r2SCAN + spin-orbit coupling run on barium copper tin sulfide BaCu₂SnS₄ (space group P3₁21), electrons as charge carriers (remark: The undoped crystal's own electrons and holes change the coefficient by 10 μV/K or more up to 10¹⁸ per cm³ at 900 K, and the second set's often at heavier doping and lower temperature too. Those values hang on the gap, and on giving electrons and holes the same relaxation time. r2SCAN usually makes a gap too narrow. HSE06 gives these bands a gap of 1.60 eV) finished: Seebeck coefficient at 300 K and a carrier concentration of 1e+18 cm⁻³ = -268 μV K⁻¹, Seebeck coefficient at 300 K and a carrier concentration of 1e+19 cm⁻³ = -106 μV K⁻¹, Seebeck coefficient at 300 K and a carrier concentration of 1e+20 cm⁻³ = -30 μV K⁻¹
HSE06 + spin-orbit coupling run on Sr₃GeO₅ (space group P4/ncc), electrons as charge carriers finished: Seebeck coefficient at 300 K and a carrier concentration of 1e+18 cm⁻³ = -374 μV K⁻¹, Seebeck coefficient at 300 K and a carrier concentration of 1e+19 cm⁻³ = -187 μV K⁻¹, Seebeck coefficient at 300 K and a carrier concentration of 1e+20 cm⁻³ = -56 μV K⁻¹
r2SCAN + spin-orbit coupling run on Sr2Cu2S3 (space group C2/m), electrons (remark: The undoped crystal's own electrons and holes change the coefficient by 10 μV/K or more up to 10¹⁸ per cm³ at 900 K, and the second set's often at heavier doping and lower temperature too. Those values hang on the gap, and on giving electrons and holes the same relaxation time. r2SCAN usually makes a gap too narrow. HSE06 gives these bands a gap of 1.84 eV) finished: Seebeck coefficient at 300 K and a carrier concentration of 1e+18 cm⁻³ = -468 μV K⁻¹, Seebeck coefficient at 300 K and a carrier concentration of 1e+19 cm⁻³ = -274 μV K⁻¹, Seebeck coefficient at 300 K and a carrier concentration of 1e+20 cm⁻³ = -111 μV K⁻¹, Seebeck coefficient at 300 K and a carrier concentration of 1e+21 cm⁻³ = -22 μV K⁻¹
HSE06 + spin-orbit coupling run on HfNI (space group R-3m), holes finished: Seebeck coefficient at 300 K and a carrier concentration of 1e+18 cm⁻³ = 432 μV K⁻¹, Seebeck coefficient at 300 K and a carrier concentration of 1e+19 cm⁻³ = 240 μV K⁻¹, Seebeck coefficient at 300 K and a carrier concentration of 1e+20 cm⁻³ = 85 μV K⁻¹, Seebeck coefficient at 300 K and a carrier concentration of 1e+21 cm⁻³ = 19 μV K⁻¹